Simulation summary

- ZnIn2PbO6 (P-6m2): HSEsol calculated band gap 0.00 eV